DFT results

[vdW-DF-cx] SnMgGeO₅ (C2/c, monoclinic): hole mass (harmonic mean over directions) = 2.362 m_e
[B3PW91] wurtz-kesterite ZnAg₂SiS₄, +1% [001] uniaxial strain: computed smallest direct gap = 3.361 eV [experiment: unstrained ZnAg2SiS4 (Pc): optical gap = 3.28 eV]
[r2SCAN+D3(BJ)] W₄Se₅S₃ (Cm, monoclinic), +0.75% [010] uniaxial strain: computed band gap = 1.08 eV
[rVV10] C4H12Br4CuN2 (C2/c), at 3 GPa: volume = 10.7 Å³ per atom